DFT results

LDA predicts that a (11-20)-oriented surface of ordered NiSb0.5As0.5 (space group P-6m2, no. 187) (7.5 Å film) (remark: doubtful: it includes the strain energy of another functional's geometry) has a γ_surf of 1.24 J m⁻².
MEAM (force field) gives a (0 0 1)-oriented surface of Fe2Mn (space group I4/mmm, no. 139) (15.9 Å film) a γ_surf of 2.30 J m⁻².
PBEsol gives a (1 0 0)-oriented surface of LaNi2Si2 (space group I4/mmm, no. 139) (6.1 Å film) a γ_surf of 1.63 J m⁻².
PET-MAD-S 1.6 (machine-learned potential) predicts that a (0 0 1)-oriented surface of NaTl (space group Fd-3m, no. 227) (7.5 Å film) has a γ_surf of 0.44 J m⁻².